formula & case & functional & remark & result \\
\hline
vacant O site near the boundary between non-crystalline Al$_2$O$_3$ and non-crystalline In$_3$GaZn$_2$O$_8$ & 2.3 Å into the amorphous In3GaZn2O8 from interface 1, at a site bonded to 2 Ga + 1 Zn & HSE06 & one site in one model; one charge is only metastable; the glass itself may hold the carrier; includes a wider rearrangement of the stack; not converged with the cell's size; a lower structure may be missing; this method missed its lab check & (+2/0) charge transition level above the a-In$_3$GaZn$_2$O$_8$ VBM 2.82 eV; depth of the (+2/0) defect level below the conduction band edge of amorphous In$_3$GaZn$_2$O$_8$ -0.56 eV; (+2/0) charge transition level above the a-Al$_2$O$_3$ VBM 2.66 eV; depth of the (+2/0) defect level below the conduction band edge of amorphous Al$_2$O$_3$ 2.77 eV \\
vacant O site near the boundary between non-crystalline HfO$_2$ and non-crystalline In$_3$GaZn$_2$O$_8$ & 2.9 Å into the amorphous In3GaZn2O8 from interface 1 & HSE06 & one site in one model; one charge is only metastable; the glass itself may hold the carrier; this method missed its lab check & (+1/0) charge transition level above the a-In$_3$GaZn$_2$O$_8$ VBM 2.33 eV \\